Simulation summary

Crystal  System  Theory  Wiberg bond order between silver and the ligand's amine nitrogen  Ag–OH Wiberg bond index
aqueous species Ag(C<sub>2</sub>H<sub>4</sub>NO<sub>2</sub>)(OH)⁻  linear, singlet, ligand bound by 1 amine N; ligand, in any protonation state: glycinate  ωB97M-V/SMD//B3LYP-D4 with no outer waters  0.28  0.32